First-principles data

We ran r2SCAN meta-GGA on Ba3La4O9 (space group R-3) and found that its crystal density is 5.792 g cm⁻³, its average nearest-neighbor distance ⟨dNN⟩ is 2.430 Å, its cell length a is 6.382 Å, its length of lattice vector c is 27.11 Å and its average nearest-neighbor distance at the 6-coordinate La site is 2.440 Å.
When RhCu2Al4 (space group Cmmm) is calculated with r2SCAN meta-GGA, the average volume per atom is 14.2 Å3/atom.
When Lu2BiAsO8 (space group C2) (on the lattice of Lu2BiSbO8) is calculated with r2SCAN meta-GGA (remark: without LO-TO splitting), the maximum zone-center phonon frequency (no LO-TO splitting) is 809 cm^-1.
We ran HSE12s on monoclinic K₄H₄TeSSe₂ (space group No. 8) (remark: without LO-TO splitting) and found that its maximum zone-center phonon frequency (no LO-TO splitting) is 2689 cm^-1.
We ran PET-OMAD-S (machine-learned potential) on monoclinic PbMg₄Te₃Se₂ (space group No. 12) and found that its arithmetic mean of the Voigt and Reuss shear moduli is 31.16 GPa, its Young's modulus E in the Hill approximation is 77.48 GPa, its maximum phonon frequency at Γ (simulation cell) is 239.4 cm^-1, its νH is 0.243, its aggregate compressional wave velocity VP is 4.041 km s⁻¹ and its vt (polycrystal) is 2.353 km s⁻¹.
When trigonal Lu₂O₂Te (space group No. 164) is calculated with AM05, the electron effective mass is 0.35 m_e.
When YInGaAlN4 (space group Pm) is calculated with DFT (PBEsol), the bulk modulus is 143 GPa.
When monoclinic Ag₂ZnSiO₄ (space group No. 7) (biaxial ε∥ = +3%, (001) plane) is calculated with revPBE0, the calculated bandgap energy is 2.99 eV.
When cubic HfPtCuZn (space group No. 216) is calculated with PET-OMAD-S (machine-learned potential), the ΔHf is -0.57 eV per atom.
We ran r2SCAN meta-GGA on tetragonal KNa₄CuO₂Se (space group No. 123) (under uniaxial strain of -3% in the [001] direction) and found that its average volume per atom is 20.3 Å3/atom.
When rhombohedral CdInGaSiO₆ (space group No. 146) is calculated with DFT (PBEsol), the bulk modulus is 188 GPa.
When rhombohedral CaY₂GeO₆ (space group No. 148) is calculated with r2SCAN meta-GGA, the lowest optical-branch frequency at the BZ center (negative for an imaginary mode) is 155.3 cm^-1.
When orthorhombic V₆Mo₃Ti₂Cr (space group No. 71) is calculated with HSE03, the density of states within about 0.4 eV of the Fermi energy is 1.060 states/eV per atom and the mixing enthalpy with respect to Fm-3m V₂MoCr and Fm-3m V₂MoTi is -16.86 meV per atom.
When rhombohedral Ag₂SrGeCl₆ (space group No. 146) is calculated with DFT (PBEsol), the calculated Eg (direct) is 2.739 eV.
When Fr2CuAgO4 (space group Amm2) is calculated with DFT (PBEsol), the average volume per atom is 23.6 Å3/atom.
We ran r2SCAN meta-GGA on LaTaN2O (space group Pmc21) (remark: without LO-TO splitting) and found that its maximum zone-center phonon frequency (no LO-TO splitting) is 925 cm^-1.
We ran r2SCAN meta-GGA on rhombohedral Mg₃SnTe₄ (space group No. 166) (remark: without LO-TO splitting) and found that its maximum zone-center phonon frequency (no LO-TO splitting) is 266 cm^-1.
We ran HSE06 hybrid DFT on monoclinic Zn₂Cd₂Se₃Te (space group No. 6) and found that its ΔHf is -0.71 eV per atom.
When hexagonal BaPdO₃ (space group No. 182) is calculated with SevenNet-0 (machine-learned potential), the ΔHf is -1.40 eV per atom.
When tetragonal TiZr₄Zn₃ (space group No. 123) is calculated with r2SCAN meta-GGA (remark: doubtful: it relaxed to a cell whose proportions differ from the given one's by over 8%), the density of states within about 0.2 eV of the Fermi energy is 0.778 states/eV per atom.
We ran DFT (PBEsol) on RbMg4P2As (space group P4/mmm) and found that its average volume per atom is 24.6 Å3/atom.
We ran MACE-MPA-0 (machine-learned potential) on rhombohedral SnSiSe₃ (space group No. 148) and found that its C44 is 18.27 GPa, its maximum phonon frequency at Γ (simulation cell) is 280.8 cm^-1, its νH is 0.356, its aggregate compressional wave velocity VP is 3.800 km s⁻¹, its vt (polycrystal) is 1.796 km s⁻¹ and its Debye temperature from elastic constants is 206.0 K.
We ran PET-OMAD-S+D3(BJ) (machine-learned potential) on CuAu-ordered CuGaS₂ (space group No. 115) and found that its lowest optical-branch frequency at the BZ center (negative for an imaginary mode) is 79.98 cm^-1.
When Hf2ZrTiN4 (space group Cmmm) is calculated with PBEsol+DMFT, the maximum dynamically screened moment of a d shell in the paramagnetic state is 0.131 Bohr magnetons, the largest instantaneous d-shell moment m_inst is 1.426 Bohr magnetons and the quasiparticle mass enhancement is 1.098.